Calculations on BiZr2Y2Sb (No. 63) with DFT (r2SCAN) yield a volume of 26.0 Å³ per atom.
With r2SCAN+SOC, we obtain for a W-for-Ta substitution in TaTiMg (No. 129) (1 out of 8) (remark: doubtful: it includes the strain energy of another functional's geometry) a substitutional energy of -0.12 eV.